formula  space group  method  remark  result  experimental value
Mg3AlN3  P63/mmc  GGA-PBEsol  -  Voigt–Reuss–Hill shear modulus 15.92 GPa; Young's modulus E in the Hill approximation 45.32 GPa; elastic stiffness coefficient c11 132.2 GPa; elastic stiffness coefficient c12 92.45 GPa; elastic stiffness coefficient c13 53.91 GPa; elastic stiffness coefficient c33 220.7 GPa  -
Al2CuCo  I4/mmm, #139  PET-OMat-S (machine-learned potential)  -  Voigt–Reuss–Hill shear modulus 66.62 GPa; Young's modulus E in the Hill approximation 173.2 GPa; elastic stiffness coefficient c11 260.5 GPa; elastic stiffness coefficient c12 54.70 GPa; elastic stiffness coefficient c13 122.1 GPa; elastic stiffness coefficient c33 180.0 GPa  -
TiC  P63/mmc  GFN1-xTB (tight binding)  -  Voigt–Reuss–Hill shear modulus 122.0 GPa; Young's modulus E in the Hill approximation 308.4 GPa; ΔE relative to the B1 phase 172.2 meV atom⁻¹; ν_VRH 0.264; aggregate compressional wave velocity V_P 8.931 km/s; transverse wave speed c_T in a polycrystalline solid 5.061 km/s  TiC (Fm-3m): shear modulus = 188.51 GPa, Young's modulus = 450 GPa (refractory fibre), Poisson's ratio = 0.19 (bulk value), longitudinal speed of sound = 10.12 km/s (ceramic, ultrasonic pulse-echo), transverse speed of sound = 6.1 km/s (ceramic, 96% dense, pulse-echo ultrasonic)
In2Ni12MoV  I4/mmm, #139  PET-OMat-S (machine-learned potential)  -  Voigt–Reuss–Hill shear modulus 79.75 GPa; Young's modulus E in the Hill approximation 208.5 GPa; elastic stiffness coefficient c11 310.9 GPa; elastic stiffness coefficient c12 91.20 GPa; elastic stiffness coefficient c13 142.3 GPa; elastic stiffness coefficient c33 249.9 GPa  -
Fe2AgAl3  P4/mmm  MACE-MPA-0 (machine-learned potential)  -  Voigt–Reuss–Hill shear modulus 62.51 GPa; Young's modulus E in the Hill approximation 162.2 GPa; elastic stiffness coefficient c11 207.8 GPa; elastic stiffness coefficient c12 98.57 GPa; elastic stiffness coefficient c13 112.3 GPa; elastic stiffness coefficient c33 151.2 GPa  -
AuFe2Sc3  P4/mmm, #123  PET-OMat-S (machine-learned potential)  -  Voigt–Reuss–Hill shear modulus 36.22 GPa; Young's modulus E in the Hill approximation 97.23 GPa; elastic stiffness coefficient c11 163.9 GPa; elastic stiffness coefficient c12 61.93 GPa; elastic stiffness coefficient c13 84.12 GPa; elastic stiffness coefficient c33 135.7 GPa  -
Al2MgSe4  Aem2, #39  MACE-MPA-0 (machine-learned potential)  -  Voigt–Reuss–Hill shear modulus 20.47 GPa; Young's modulus E in the Hill approximation 51.66 GPa; Γ-point frequency of the computational cell's topmost phonon branch 381.3 cm⁻¹; ΔE vs. I-4 order 20.55 meV atom⁻¹; ν_VRH 0.262; aggregate compressional wave velocity V_P 4.210 km/s  -
Ca2Ag8BiSb  P-4m2  MACE-MPA-0 (machine-learned potential)  -  Voigt–Reuss–Hill shear modulus 18.82 GPa; Young's modulus E in the Hill approximation 50.76 GPa; elastic stiffness coefficient c11 83.24 GPa; elastic stiffness coefficient c12 38.48 GPa; elastic stiffness coefficient c13 45.76 GPa; elastic stiffness coefficient c33 75.73 GPa  -
Y3As2  R-3m, #166  MACE-MPA-0 (machine-learned potential)  -  Voigt–Reuss–Hill shear modulus 26.95 GPa; Young's modulus E in the Hill approximation 69.97 GPa; elastic stiffness coefficient c11 103.7 GPa; elastic stiffness coefficient c12 32.61 GPa; elastic stiffness coefficient c13 38.19 GPa; elastic stiffness coefficient c33 94.81 GPa  -
Sn4AuAg2  C2/m, #12  PET-OMat-S (machine-learned potential)  -  Voigt–Reuss–Hill shear modulus 11.04 GPa; Young's modulus E in the Hill approximation 31.08 GPa; ν_VRH 0.408; aggregate compressional wave velocity V_P 2.908 km/s; transverse wave speed c_T in a polycrystalline solid 1.145 km/s; Debye temperature Θ_D from the average sound velocity 132.1 K  -
Sn4GeTe5  R-3m, #166  r²SCAN  -  Voigt–Reuss–Hill shear modulus 32.80 GPa; Young's modulus E in the Hill approximation 79.29 GPa; elastic stiffness coefficient c11 86.48 GPa; elastic stiffness coefficient c12 16.80 GPa; elastic stiffness coefficient c13 32.27 GPa; elastic stiffness coefficient c33 72.65 GPa  -
TiMo5Ge2  P-4m2  SevenNet-0 (machine-learned potential)  -  Voigt–Reuss–Hill shear modulus 75.93 GPa; Young's modulus E in the Hill approximation 204.7 GPa; elastic stiffness coefficient c11 385.8 GPa; elastic stiffness coefficient c12 140.1 GPa; elastic stiffness coefficient c13 147.4 GPa; elastic stiffness coefficient c33 378.6 GPa  -
Nb4TiN5  C2/m, #12  PET-OMat-S (machine-learned potential)  -  Voigt–Reuss–Hill shear modulus 119.6 GPa; Young's modulus E in the Hill approximation 313.1 GPa; ν_VRH 0.309; aggregate compressional wave velocity V_P 7.573 km/s; transverse wave speed c_T in a polycrystalline solid 3.984 km/s; Debye temperature Θ_D from the average sound velocity 600.3 K  -
TiMgN2  I4_1/amd, #141  PET-MAD-S 1.6 (machine-learned potential)  -  Voigt–Reuss–Hill shear modulus 168.2 GPa; Young's modulus E in the Hill approximation 395.2 GPa; elastic stiffness coefficient c11 419.2 GPa; elastic stiffness coefficient c12 116.5 GPa; elastic stiffness coefficient c13 105.1 GPa; elastic stiffness coefficient c33 340.4 GPa  -
ZrW2  Fd-3m  PET-OMAD-S (machine-learned potential)  -  Voigt–Reuss–Hill shear modulus 72.58 GPa; Young's modulus E in the Hill approximation 195.1 GPa; elastic stiffness coefficient c11 292.1 GPa; elastic stiffness coefficient c12 167.2 GPa; elastic stiffness coefficient c44 80.25 GPa; ν_VRH 0.344  -
Ag7Pt  Fm-3m, #225  MACE-MPA-0 (machine-learned potential)  -  Voigt–Reuss–Hill shear modulus 32.49 GPa; Young's modulus E in the Hill approximation 87.84 GPa; elastic stiffness coefficient c11 123.1 GPa; elastic stiffness coefficient c12 86.80 GPa; elastic stiffness coefficient c44 47.92 GPa; ν_VRH 0.352  -
RuNbSi  P-62m, #189  PET-MAD-S 1.6 (machine-learned potential)  -  Voigt–Reuss–Hill shear modulus 86.82 GPa; Young's modulus E in the Hill approximation 229.1 GPa; elastic stiffness coefficient c11 343.6 GPa; elastic stiffness coefficient c12 119.3 GPa; elastic stiffness coefficient c13 177.8 GPa; elastic stiffness coefficient c33 269.1 GPa  -
CoCa3C4  C2/m, #12  SevenNet-0 (machine-learned potential)  doubtful: it relaxed to a cell whose proportions differ from the given one's by over 8%  Voigt–Reuss–Hill shear modulus 24.50 GPa; Young's modulus E in the Hill approximation 65.10 GPa; ν_VRH 0.329; aggregate compressional wave velocity V_P 5.665 km/s; transverse wave speed c_T in a polycrystalline solid 2.863 km/s; Debye temperature Θ_D from the average sound velocity 381.0 K  -
Mg5PbSSe5  R3  r²SCAN  -  Voigt–Reuss–Hill shear modulus 13.51 GPa; Young's modulus E in the Hill approximation 36.84 GPa; elastic stiffness coefficient c11 66.56 GPa; elastic stiffness coefficient c12 42.84 GPa; elastic stiffness coefficient c13 34.05 GPa  -
KN3  R-3m  MACE-MPA-0 (machine-learned potential)  -  Voigt–Reuss–Hill shear modulus 6.02 GPa; Young's modulus E in the Hill approximation 16.75 GPa; elastic stiffness coefficient c11 28.61 GPa; elastic stiffness coefficient c12 17.07 GPa; elastic stiffness coefficient c13 27.81 GPa; elastic stiffness coefficient c33 65.81 GPa  -
Au2VNb3  C2/m, #12  PET-OMAD-S (machine-learned potential)  -  Voigt–Reuss–Hill shear modulus 43.51 GPa; Young's modulus E in the Hill approximation 120.6 GPa; Γ-point frequency of the computational cell's topmost phonon branch 234.6 cm⁻¹; ΔE vs. Amm2 order 0.264 meV atom⁻¹; ν_VRH 0.385; aggregate compressional wave velocity V_P 4.381 km/s  -
Al3Co6MoHf2  P4/mmm, #123  MACE-MPA-0 (machine-learned potential)  doubtful: it relaxed to a cell whose proportions differ from the given one's by over 8%  Voigt–Reuss–Hill shear modulus 74.42 GPa; Young's modulus E in the Hill approximation 197.3 GPa; elastic stiffness coefficient c11 271.7 GPa; elastic stiffness coefficient c12 116.5 GPa; elastic stiffness coefficient c13 166.4 GPa; elastic stiffness coefficient c33 261.3 GPa  -
TiV3Mn8  P-4m2  PET-OMat-S (machine-learned potential)  -  Voigt–Reuss–Hill shear modulus 59.48 GPa; Young's modulus E in the Hill approximation 162.4 GPa; elastic stiffness coefficient c11 288.0 GPa; elastic stiffness coefficient c12 141.9 GPa; elastic stiffness coefficient c13 170.2 GPa; elastic stiffness coefficient c33 264.1 GPa  -
NiCo4Pd3  Pm, #6  MACE-MPA-0 (machine-learned potential)  -  Voigt–Reuss–Hill shear modulus 75.99 GPa; Young's modulus E in the Hill approximation 199.7 GPa; ν_VRH 0.314; aggregate compressional wave velocity V_P 5.316 km/s; transverse wave speed c_T in a polycrystalline solid 2.768 km/s; Debye temperature Θ_D from the average sound velocity 393.8 K  -
ReFe2Si  Fm-3m  PET-OMat-S (machine-learned potential)  -  Voigt–Reuss–Hill shear modulus 71.03 GPa; Young's modulus E in the Hill approximation 195.5 GPa; elastic stiffness coefficient c11 315.4 GPa; elastic stiffness coefficient c12 235.9 GPa; elastic stiffness coefficient c44 104.7 GPa; ν_VRH 0.376  -
AlRbS2  C2/c, #15  PET-OMat-S+D3(BJ) (machine-learned potential)  -  Voigt–Reuss–Hill shear modulus 8.22 GPa; Young's modulus E in the Hill approximation 21.66 GPa; E − E(Immm) -19.09 meV atom⁻¹; ν_VRH 0.317; aggregate compressional wave velocity V_P 3.394 km/s; transverse wave speed c_T in a polycrystalline solid 1.756 km/s  -
Mg2Ga2Te2Se3  P-3m1  DFT-LDA  -  Voigt–Reuss–Hill shear modulus 15.20 GPa; Young's modulus E in the Hill approximation 40.64 GPa; elastic stiffness coefficient c11 71.88 GPa; elastic stiffness coefficient c12 44.13 GPa; elastic stiffness coefficient c13 20.63 GPa; elastic stiffness coefficient c33 64.45 GPa  -
BiMn2F9  P-3m1  PET-OMat-S (machine-learned potential)  -  Voigt–Reuss–Hill shear modulus 23.51 GPa; Young's modulus E in the Hill approximation 64.09 GPa; ν_VRH 0.363; aggregate compressional wave velocity V_P 5.311 km/s; transverse wave speed c_T in a polycrystalline solid 2.464 km/s; Debye temperature Θ_D from the average sound velocity 318.2 K  -
LaAlO3  P21/m  r²SCAN  -  Voigt–Reuss–Hill shear modulus 60.74 GPa; Young's modulus E in the Hill approximation 157.1 GPa; ν_VRH 0.293; aggregate compressional wave velocity V_P 6.413 km/s; transverse wave speed c_T in a polycrystalline solid 3.468 km/s  -
Ni4W3  I4/mmm, #139  EAM (force field)  doubtful: it relaxed to a cell whose proportions differ from the given one's by over 8%  Voigt–Reuss–Hill shear modulus 81.51 GPa; Young's modulus E in the Hill approximation 213.9 GPa; elastic stiffness coefficient c11 281.8 GPa; elastic stiffness coefficient c12 166.5 GPa; elastic stiffness coefficient c13 155.7 GPa; elastic stiffness coefficient c33 214.2 GPa  -
In4AlP4Sb  Imm2  r²SCAN  -  Voigt–Reuss–Hill shear modulus 33.18 GPa; Young's modulus E in the Hill approximation 85.26 GPa; ν_VRH 0.285; calculated Vickers hardness (empirical relation) 5.011 GPa; aggregate compressional wave velocity V_P 4.875 km/s  -
ZrIn3Bi3Te8  R-3m, #166  GGA-PBEsol  -  Voigt–Reuss–Hill shear modulus 20.29 GPa; Young's modulus E in the Hill approximation 50.47 GPa; elastic stiffness coefficient c11 64.04 GPa; elastic stiffness coefficient c12 16.14 GPa; elastic stiffness coefficient c13 24.11 GPa; elastic stiffness coefficient c33 41.83 GPa  -